Crystal  Space group  Functional  Remark  Result
Ni2Ge(BO3)2  R-3  r2SCAN+U+rVV10  -  ⟨μ_spin(Ni)⟩ including induced moments 2 Bohr magnetons
BiSc2WO8  Cmmm, no. 65  DFT-r2SCAN  -  Bi 6s electron count per atom (filled states) 1.4; band center ε_6s − EF of occupied Bi states -8.75 eV; Bi 6p electron count per atom (filled states) 1.1; band center ε_6p − EF of occupied Bi states -5.06 eV; Sc 3d electron count per atom (filled states) 1.1; band center ε_3d − EF of occupied Sc states -3.75 eV
SrCaAu2Bi2  P-3m1, no. 164  r2SCAN+rVV10  metallic, and in good metals electrons carry most of the heat  ratio of bulk modulus to shear modulus 2.11; longitudinal sound velocity 2.97 km/s; transverse elastic wave velocity vt 1.60 km/s; Debye sound velocity vD 1.79 km/s; Debye temperature 176 K; minimum lattice thermal conductivity κ_min 0.37 W/m·K
Sc3HfBi4  Cmmm  r2SCAN+rVV10  -  cell volume per atom 26.4 Å³/atom